Simulation summary

compound; space group; system; method; N(E) within ~0.2 eV of E_F [states/eV per atom]; spin polarization around the Fermi energy [%]; max. atomic spin moment m_s [μ_B]; strain energy per atom [meV/atom]; τ [GPa]
HfAl2Mn3; No. 123; [100]–[001] shear strain: +5.4%; DFT (PBEsol); 0.869; -70.70; 2.001; 11.04; 4.766